DFT results

* Cu_i in amorphous La$_{2}$O$_{3}$, charge state q = +1, arithmetic mean over cells: r²SCAN (remark: not checked against measurements; a learned potential made the glass; a lower path may be missing) ΔE‡ for 10 Å migration from the lowest-energy site 2.51 eV
* reaction YOF(g) + e⁻ → YO⁺(g) + F(g) + 2e⁻: B2GP-PLYP-D3(BJ)//ωB97X-D3(BJ) (remark: not checked against measurements) thermodynamic energy threshold E$_{thr}$ at 0 K 11.98 eV
* amorphous WO$_{3}$, OH coverage 4.1 nm⁻² (native WOx model), inhibitor layer of 3-hexyne (bound by hexyne + H* → C6H11*), 1.46 nm² supercell: r²SCAN+rVV10 (remark: this method missed its lab check on layers' densities and losses; one patch of a glass that a learned potential made) reaction energy per added molecule from 0 to 0.7 per nm² -1.87 eV, reaction energy per added molecule from 0.7 to 1.4 per nm² -1.86 eV, reaction energy per added molecule from 1.4 to 2 per nm² -1.68 eV, reaction energy per added molecule from 2 to 2.7 per nm² -1.39 eV, reaction energy per added molecule from 2.7 to 3.4 per nm² -0.67 eV
* non-crystalline In–Ga–Zn oxide with [In]:[Ga]:[Zn] = 10:1:1, O atom (bonded to 4 In; to 3 In without the defect; 3.73 Å from the defect) at an O vacancy (charge 0; the missing O was bonded to 3 In; nearest metals In at 1.8 Å, In at 1.8 Å, In at 3.0 Å, In at 3.2 Å and In at 3.5 Å): r²SCAN (remark: not checked against measurements; a learned potential made the glass; with the core hole its sign may differ) initial-state O 1s core-level shift (CLS) from the mean O binding energy in the defect-free film -0.18 eV, defect-induced initial-state shift in the O 1s binding energy of the same atom -0.10 eV
* diamond cubic elemental silicon, Ir$_\text{Si}$ center, global-minimum configuration found for each charge state: HSE06 relaxation volume for q = +1, E$_{F}$ at the VBM -2.6 Å^3, relaxation volume ΔV$_{rel}$ of the +1 charge state, Fermi energy at the conduction band edge -5.4 Å^3, biaxial strain coefficient of the formation energy ((001) plane, tensile strain positive) in charge state +1, Fermi energy at the valence-band maximum 20 meV/%, first derivative of the defect formation energy with respect to tensile strain, [110] uniaxial stress, q = +1, Fermi level pinned at the top of the valence band 9 meV/%
* gas-phase dissociative electron attachment e⁻ + ZrCp2Cl2 → ZrCpCl2 + Cp⁻: B2GP-PLYP-D3(BJ)//ωB97X-D3(BJ) (remark: not checked against measurements) thermodynamic energy threshold E$_{thr}$ at 0 K 2.15 eV
* surface step CCHCH(O)CHCC* + O* → CCHCH(O)CCC* + OH* on the (10$\bar{1}$1) face of ruthenium: harmonic transition-state theory on RPBE//rev-vdW-DF2 (remark: the barrier may be too low, as DFT didn't follow the whole path) log10 of the forward rate constant in site⁻¹ s⁻¹ at 200 °C and unit coverages -4.4, log10 of the forward rate constant in site⁻¹ s⁻¹ at 300 °C and unit coverages -1.2, log10 of the forward rate constant in site⁻¹ s⁻¹ at 400 °C and unit coverages 1.0, 300 °C reverse rate constant per site at unit coverages, log10(k/s⁻¹) 5.3
* wz-Al$_{0.67}$Sc$_{0.33}$N with a cation-site Ga concentration of 16.7%, (0001) epitaxial film, biaxial strain of 0%, alloy modelled by one Al$_{24}$Sc$_{16}$Ga$_{8}$N$_{48}$ SQS, spatially uniform P reversal passing through hexagonal BN-like layers: r²SCAN+rVV10 (remark: not checked against measurements) polarization switching barrier 266.5 meV per formula unit, energy of the switched state relative to the initial state, with the dopant sites unchanged 2.0 meV per formula unit
* fluorite-type PtAl2 (space group Fm-3m), (001) top surface, current along [110], single crystal with fully diffuse surfaces: r²SCAN + a Boltzmann size-effect model (remark: not checked against measurements; its bulk resistivity comes from a calculation that missed its lab check) 295 K resistivity of a 5 nm-thick film 15.6 μΩ·cm, 295 K resistivity of a 10 nm-thick film 11.5 μΩ·cm, 295 K resistivity of a 20 nm-thick film 9.16 μΩ·cm
* reaction Rh(acac)3* → Rh(CH3C(O)CHC(CH2)O)(acac)2* + H* on Rh(111) precovered with 5.1 H per nm², 1.57 nm² cell, acac: acetylacetonate: RPBE//rev-vdW-DF2 (remark: the reactant is unbound in this method, so this means little) transition-state energy relative to the adsorbed reactant 0.54 eV
* gaseous Pd(O2CH), name: (formato)palladium: r²SCAN-D4//ωB97X-D3(BJ) (remark: not checked against measurements) vertical ionization energy 9.13 eV, adiabatic ionization energy (AIE) 8.89 eV, electron affinity (adiabatic, anion rearranged) 1.44 eV, vertical detachment energy (VDE) of the structurally rearranged anion 2.02 eV
* gaseous Ga(iPr)2, name: diisopropylgallium: ωB97M-V//ωB97X-D3(BJ) Ga 4p character of the added electron's orbital in the geometry-optimised anion 42 %, Ga 4s character of the added electron's orbital in the geometry-optimised anion 24 %, C 2p character of the added electron's orbital in the geometry-optimised anion 19 %, H 1s character of the added electron's orbital in the geometry-optimised anion 6 %, proportion of the added electron's orbital lying outside the occupied shells of the free atoms at the optimized anion geometry 5 %, r$_{rms}$ of the extra electron's orbital in the relaxed anion 2.2 Å
* extra H atom at an interstitial site near the amorphous HfO$_{2}$/amorphous InGaZnO$_{4}$ interface, 1.9 Å from interface 1 in a-InGaZnO$_{4}$, bonded to 1 O for q = +1 and to 1 O for q = -1: HSE06 (remark: one site in one model; one charge is only metastable; the H stays a proton, with its electrons on the stack's own atoms; a charge may be bound only by the small cell; its depth differs with its charge; this method missed its lab check; includes rebonding) vertical transition level relative to the a-InGaZnO$_{4}$ valence band maximum, q = 0 → +1 2.39 eV, Franck-Condon relaxation energy in charge state +1 after the vertical transition from 0 1.32 eV, offset ΔQ of the potential energy minima in the configuration coordinate diagram, +1/0 18.9 amu^½ Å
* non-crystalline Si$_{3}$N$_{4}$ with 4.3 surface NH$_{2}$ and 4.3 surface NH per square nanometer, reaction nPrCOOH → C4H7O2* + H* (by O-H scission, opening one of the surface's Si-N bonds; nPrCOOH = butanoic acid), 1.16 nm² supercell: r²SCAN+rVV10 (remark: not checked against measurements; its edge-sharing tetrahedra may be unusually reactive; one patch of a glass that a learned potential made; the slab has a lower form) ΔE$_{rxn}$ (separated reactants → adsorbed products) -1.18 eV
* H-covered Ge(001)-2×1, with one C atom as the first atom's partner in its dimer, reaction H* + H* → H2(g) (recombinative desorption) at neighbouring atoms of two dimers in one row (Ge-H and Ge-H), 2.56 nm² cell: transition-state theory on HSE06-D3(BJ)//r²SCAN+rVV10 with a ωB97M-V cluster correction (remark: r2SCAN+rVV10 missed its lab check on barriers) lg(k/s⁻¹) at 300 °C -6.1, lg(k/s⁻¹) at 400 °C -3.2, lg(k/s⁻¹) at 500 °C -1.1
* indium gallium zinc oxide (space group P2/m), Sn$_\text{In}$-V$_\text{Zn}$ pair, Ga and Zn ordered in rows, charge 0, spin 1/2, on the In site with 6 O at a mean 2.19 Å, about C1 symmetry, nucleus: Zn with 4 O at 1.97 to 1.99 Å, 1.99 Å from the atom with the most spin: HSE06 (remark: this charge is never the stable one) zinc-67 nuclear quadrupole coupling constant (NQCC) 10.7 MHz, nuclear quadrupole coupling asymmetry η 0.37, spin-up minus spin-down electron count in the atom's Voronoi cell 0.001 electrons, PAW-sphere s spin population of the atom -0.004 electrons, net p-electron spin within the atom's projector augmented-wave sphere -0.006 electrons, d-orbital spin population in the atom's PAW sphere 0.010 electrons
* the reaction CCN* → C2* + N* on Ni-terminated δ-Ni2Si(100) (axes b < a < c): harmonic transition-state theory on r²SCAN+rVV10//rev-vdW-DF2 (remark: the same calculation in rev-vdW-DF2 missed its lab check on barriers) log10 of the forward rate coefficient in s⁻¹ at 200 °C -5.2, log10 of the forward rate coefficient in s⁻¹ at 300 °C -2.1, log10 of the forward rate coefficient in s⁻¹ at 400 °C 0.1, 300 °C reverse rate constant per site at unit coverages, log10(k/s⁻¹) -2.1
* molybdenum (space group Im$\bar{3}$m), Sb$_\text{Mo}$ center: r²SCAN + defect scattering theory dilute-limit defect resistivity per at.% 6.75 μΩ cm per at.%
* S substituting for Al at the (112)[1-10] symmetric tilt grain boundary in θ-CuAl2, one solute atom per 0.83 nm²: r²SCAN (remark: not checked against measurements; the fracture surfaces are metastable) Rice-Wang embrittlement energy per solute atom, signed negative for embrittlers and positive for cohesion enhancers, solute at its lowest-energy site on either fracture surface -1.76 eV, ΔW$_{sep}$ (solute at its lowest-energy fracture-surface site) -0.34 J/m², free-surface segregation energy ΔE$_{seg}$^FS in CuAl$_{2}$, relative to the solute on a substitutional bulk site, for the most stable site on either fracture surface (negative = segregation favored) -2.19 eV
* 4H-carborundum, Mo$_\text{Si}$ center, substitutional 2a site bonded to 4 C, mean bond length at the site 1.88 Å, atoms exchanged with the pure elemental phases: HSE06 (remark: a hybrid suits this metal reservoir poorly; not checked against measurements) ΔH$_{f}$ (E$_{F}$ = E$_{VBM}$ + E$_{g}$/2) 3.85 eV, favoured charge state with the Fermi energy at the middle of the band gap 0.00 e, formation energy (charge +2, Fermi level at VBM) 2.11 eV, formation energy (charge +1, Fermi level at VBM) 2.66 eV, formation energy (charge 0, Fermi level at VBM) 3.85 eV, formation energy (charge -1, Fermi level at VBM) 6.90 eV
* bare, unpassivated (001) surface of the C54 polymorph of TiSi$_{2}$, Xe atom (bonded to Ti of the surface) of reacted XeF2 (split into Xe (on Ti) and 2 × F (on Ti)), adsorption density 0.64 nm⁻²: r²SCAN ΔSCF on r²SCAN+rVV10 geometries (remark: not checked against measurements; the thin slab distorts; the surface is metastable, as it has a lower form; other products may be lower) Xe 3d5/2 CLS relative to Xe coordinated to 2 F in an isolated XeF$_{2}$ molecule, with the pre-adsorption surface work function added -4.77 eV, xenon 3d5/2 chemical shift (initial-state part, relative to xenon bonded to 2 F in XeF$_{2}$ vapour, after adding the work function of the surface without adsorbates) -2.66 eV, final-state (FS) term of the Xe 3d5/2 CLS (ref. Xe bound to 2 F in XeF$_{2}$ gas, adsorbate-free surface WF added) -2.11 eV
* aqueous cleavage of the Si-Si bond of Si(OSiH3)(SiH3)2-SiH3 (a cluster model of silicon under its native oxide) by water, 3 additional explicit water molecules, pure water, associative mechanism: LC-ωPBE-D3(BJ)/SMD//B3LYP-D4 (remark: this method missed its lab check; the change with temperature is unreliable; a lower path may exist) log10 of the Eyring rate constant per bond (s⁻¹) in pure water at 80 °C -6.3, log10 of the Eyring rate constant per bond (s⁻¹) in pure water at 160 °C -4.3
* amorphous In-Ga-Zn oxide (In:Ga:Zn = 1:1:4), Zn atom (bonded to 4 O; 3.38 Å from the defect) at an O vacancy (charge 0; the missing O was bonded to 1 Ga and 2 Zn; nearest metals Ga at 1.5 Å, Zn at 1.7 Å, Zn at 1.7 Å, Zn at 3.4 Å and Zn at 3.4 Å): r²SCAN (remark: not checked against measurements; a learned potential made the glass; with the core hole its sign may differ) initial-state Zn 1s core-level shift (CLS) from the mean Zn binding energy in the defect-free film 0.12 eV, defect-induced initial-state shift in the Zn 1s binding energy of the same atom -0.09 eV
* monoclinic HfO2 (space group P21/c), Mo on Hf's site, net spin 0 μB at charge +2 and 1 μB at charge +1: DD-r²SCAN (remark: the host also self-traps holes; such values missed their lab check) luminescence band width at 0 K for capture of a hole by the defect with charge +1 0.51 eV